First-principles data

Fe3Sn (space group P63/mmc, no. 194) | HISS | electronic DOS in a window of about ±0.2 eV centered on the Fermi energy: 0.266 states/eV per atom | spin polarization around the Fermi energy: -17.23 % | maximum spin magnetic moment on a single atom: 3.005 μ_B [lab value: ordered moment 2.27 μB (D0_19, for Fe, 77 K)]
Al3Cu3MoNb (space group Pmm2, no. 25), -2.4% uniaxial strain along [001] | OFR2 | electronic DOS in a window of about ±0.2 eV centered on the Fermi energy: 0.584 states/eV per atom
Al5Pt3 (space group Cmmm, no. 65), on the lattice of Pt3Cu5 | GGA-PBEsol | electronic DOS in a window of about ±0.2 eV centered on the Fermi energy: 0.223 states/eV per atom
Mn4GaPb3 (space group R3), on the lattice of Mn4GaGe3 | GGA-PBEsol | electronic DOS in a window of about ±0.2 eV centered on the Fermi energy: 0.745 states/eV per atom | spin polarization around the Fermi energy: -1.33 % | maximum spin magnetic moment on a single atom: 1.656 μ_B
Mg2HfBiO6 (space group R3), +2.4% biaxial strain in the (0001) plane, other dimensions held | rSCAN | electronic DOS in a window of about ±0.2 eV centered on the Fermi energy: 0.480 states/eV per atom
AsBi2S (space group R-3m, no. 166) | r²SCAN | electronic DOS in a window of about ±0.2 eV centered on the Fermi energy: 0.494 states/eV per atom | mean carrier speed at the Fermi energy: 8.503 10⁵ m/s
Cd5LaY4 (space group P4/mmm, no. 123) | r²SCAN | electronic DOS in a window of about ±0.2 eV centered on the Fermi energy: 0.937 states/eV per atom
CoPt2AgAl4 (space group Pmmm) | GGA-PBEsol | electronic DOS in a window of about ±0.2 eV centered on the Fermi energy: 0.397 states/eV per atom | spin polarization around the Fermi energy: -15.28 % | maximum spin magnetic moment on a single atom: 0.681 μ_B
Ba2CaN2 (space group I4/mmm) | r²SCAN | electronic DOS in a window of about ±0.2 eV centered on the Fermi energy: 0.818 states/eV per atom
CPb2Sn (space group Ama2, no. 40), +1% biaxial strain in the (001) plane | GGA-PBEsol | electronic DOS in a window of about ±0.2 eV centered on the Fermi energy: 0.342 states/eV per atom | strain energy Es: 1.352 meV atom⁻¹ | mean biaxial stress (tension positive): 1.019 GPa
Au2CuSb (space group P4/mmm) | LDA | electronic DOS in a window of about ±0.2 eV centered on the Fermi energy: 0.340 states/eV per atom | mean carrier speed at the Fermi energy: 7.801 10⁵ m/s
InSbSe4 (space group C2/m, no. 12), on the lattice of RhSbSe4 | GGA-PBEsol | electronic DOS in a window of about ±0.2 eV centered on the Fermi energy: 0.621 states/eV per atom